Relaxed structures from a DFT study of the reaction O-H* + O-AlMe(OiPr)* → (O)2Al(OiPr)* + CH4 (later ligand exchange; following O-H* + AlMe2(OiPr) → O-AlMe(OiPr)* + CH4; the grafted Al is bonded to one O and one OH of the surface) on hydroxylated hexagonal La2O3(0001), with 10.0 OH per nm²

They can include metastable forms and reference structures, such as a clean host or a free molecule. Learned potentials proposed many of the starting structures, and made any amorphous part.

A slab (AlC3H17La36O61), relaxed in r2SCAN+rVV10 with the first 45 atoms held:
118
Lattice="11.7859 0 0 -5.893 10.2069 0 0 0 30" pbc="T T F"
O 1.963 1.134 6
O 5.892 1.134 6
O 9.82 1.134 6
O -0.001 4.536 6
O 3.927 4.536 6
O 7.856 4.536 6
O -1.966 7.938 6
O 1.963 7.938 6
O 5.892 7.938 6
La -0.001 2.267 6.603
La 3.928 2.267 6.603
La 7.856 2.267 6.603
La -1.965 5.67 6.603
La 1.963 5.67 6.603
La 5.892 5.67 6.603
La -3.93 9.072 6.603
La -0.001 9.072 6.603
La 3.928 9.072 6.603
O 3.926 0 8.106
O 7.855 0 8.106
O 11.784 0 8.106
O 1.962 3.402 8.106
O 5.891 3.402 8.106
O 9.82 3.402 8.106
O -0.002 6.805 8.106
O 3.926 6.805 8.106
O 7.855 6.805 8.106
La 1.96 1.131 9.585
La 5.888 1.131 9.585
La 9.817 1.131 9.585
La -0.005 4.533 9.585
La 3.924 4.533 9.585
La 7.853 4.533 9.585
La -1.969 7.936 9.585
La 1.96 7.936 9.585
La 5.888 7.936 9.585
O -0.004 2.265 10.241
O 3.924 2.265 10.241
O 7.853 2.265 10.241
O -1.968 5.668 10.241
O 1.96 5.668 10.241
O 5.889 5.668 10.241
O -3.933 9.07 10.241
O -0.004 9.07 10.241
O 3.924 9.07 10.241
O 5.879 1.044 12.018
O 4.002 4.572 12.042
O 5.918 7.935 11.966
O 9.895 1.143 12.06
O 1.885 1.198 12.051
O 7.813 4.574 12.086
O 1.889 7.855 12.1
O -1.957 7.908 12.153
O -0.021 4.587 12.289
La 3.93 2.245 12.687
La 7.863 2.209 12.655
La -0.01 2.288 12.744
La 5.878 5.766 12.732
La 3.921 9.019 12.712
La -3.978 9.123 12.737
La 0.013 9.068 12.687
La -2.081 5.642 12.816
La 2.082 5.63 12.788
O 5.978 2.814 14.212
O 4.056 7.018 14.189
O 8.023 0.04 14.26
O 9.265 3.179 14.313
O 5.611 9.783 14.319
O 3.637 0.371 14.406
O 2.718 3.358 14.39
O -4.029 7.424 14.377
H 5.903 3.707 14.66
O -0.159 8.681 15.07
O 0.202 2.372 15.235
O -1.858 5.732 15.24
O 1.626 5.909 15.168
O 5.983 5.176 15.254
La 9.956 1.17 15.487
La 5.879 0.836 15.675
La 5.884 7.782 15.715
La 2.214 1.486 15.896
La 3.727 4.827 15.875
La 8.076 4.294 16.031
La -2.177 7.922 16.006
La 1.898 8.049 16.003
La -0.041 4.589 16.173
O 4.471 2.58 16.736
O 7.754 1.851 16.787
O -4.428 9.482 16.823
O 3.501 9.751 17.066
O 7.823 6.536 17.249
O 3.921 6.831 17.231
O -0.086 6.863 17.317
O -1.775 3.44 17.384
O 1.925 3.642 17.391
O -1.584 9.947 17.455
H 4.47 2.467 17.692
H -4.282 9.304 17.758
Al 8.24 0.573 17.925
O 1 9.628 17.863
H 3.928 7.423 17.991
H 0.031 9.677 18.017
H 9.682 2.947 18.151
H 7.739 6.531 18.207
H -0.044 7.125 18.241
H 3.902 0.045 18.269
H 2.053 3.68 18.343
H 11.269 0.288 18.833
O 8.841 1.336 19.363
H -0.364 1.953 19.423
C 11.193 0.926 19.719
H 3.62 8.957 19.835
C 9.779 0.839 20.29
H 0.149 0.603 20.456
C 3.548 9.619 20.704
H 2.528 9.568 21.09
H 9.727 1.478 21.184
H 4.231 9.252 21.474

A slab (AlC3H17La36O61), relaxed in r2SCAN+rVV10 with the first 45 atoms held:
118
Lattice="11.7859 0 0 -5.893 10.2069 0 0 0 30" pbc="T T F"
O 1.963 1.134 6
O 5.892 1.134 6
O 9.82 1.134 6
O -0.001 4.536 6
O 3.927 4.536 6
O 7.856 4.536 6
O -1.966 7.938 6
O 1.963 7.938 6
O 5.892 7.938 6
La -0.001 2.267 6.603
La 3.928 2.267 6.603
La 7.856 2.267 6.603
La -1.965 5.67 6.603
La 1.963 5.67 6.603
La 5.892 5.67 6.603
La -3.93 9.072 6.603
La -0.001 9.072 6.603
La 3.928 9.072 6.603
O 3.926 0 8.106
O 7.855 0 8.106
O 11.784 0 8.106
O 1.962 3.402 8.106
O 5.891 3.402 8.106
O 9.82 3.402 8.106
O -0.002 6.805 8.106
O 3.926 6.805 8.106
O 7.855 6.805 8.106
La 1.96 1.131 9.585
La 5.888 1.131 9.585
La 9.817 1.131 9.585
La -0.005 4.533 9.585
La 3.924 4.533 9.585
La 7.853 4.533 9.585
La -1.969 7.936 9.585
La 1.96 7.936 9.585
La 5.888 7.936 9.585
O -0.004 2.265 10.241
O 3.924 2.265 10.241
O 7.853 2.265 10.241
O -1.968 5.668 10.241
O 1.96 5.668 10.241
O 5.889 5.668 10.241
O -3.933 9.07 10.241
O -0.004 9.07 10.241
O 3.924 9.07 10.241
O 5.888 1.048 12.036
O 9.869 1.143 12.038
O 3.995 4.562 12.04
O 5.909 7.935 11.954
O 1.887 1.197 12.058
O 7.828 4.565 12.097
O -1.948 7.92 12.098
O 1.903 7.871 12.11
O -0.022 4.578 12.368
La 0 9.057 12.647
La 7.876 2.223 12.676
La 3.914 2.254 12.682
La 5.88 5.766 12.72
La 3.949 9.042 12.732
La -3.989 9.119 12.732
La -0.033 2.237 12.798
La 2.094 5.631 12.792
La -2.081 5.684 12.794
O 5.933 2.823 14.189
O 4.081 7.011 14.151
O 5.72 9.854 14.205
O -3.98 7.34 14.296
O 8.056 0.108 14.431
O 3.679 0.342 14.439
O 9.252 3.129 14.39
O 2.612 3.332 14.378
H 5.909 3.716 14.644
O -0.106 8.606 14.991
O 5.998 5.168 15.22
O -1.813 5.757 15.22
O 1.691 5.916 15.197
O 0.094 2.307 15.308
La 5.855 0.808 15.589
La 9.862 1.154 15.731
La 5.899 7.791 15.655
La 2.158 1.484 15.857
La 3.777 4.812 15.928
La 8.097 4.454 15.968
La -2.12 7.945 16.035
La 1.866 7.991 16.011
La -0.009 4.56 16.077
O 4.391 2.472 16.743
O 7.62 1.999 16.823
O 4.004 9.258 16.788
O -4.19 9.433 16.792
O 7.869 6.565 17.247
O 4.173 6.659 17.285
O -0.075 6.806 17.297
O -1.799 3.432 17.382
O 1.875 3.625 17.388
O -0.961 9.745 17.419
H 4.418 2.358 17.698
H -4.43 9.197 17.697
H 7.733 1.982 17.778
H 7.503 6.709 18.126
H -0.081 7.193 18.177
Al 4.039 8.16 18.166
H -1.798 3.317 18.335
H 2.033 3.664 18.334
H -1.149 9.986 18.328
H 0.07 0.783 18.553
O 2.356 8.339 18.693
H 10.189 0.706 19.152
O 5.405 8.433 19.213
H 1.979 7.704 19.304
C 11.24 0.648 19.45
H -4.004 9.587 19.735
H -0.338 1.47 20.14
C 5.649 9.502 20.095
C -4.694 9.432 20.573
H -4.49 8.451 21.003
H 4.996 9.399 20.978
H -4.487 10.195 21.327
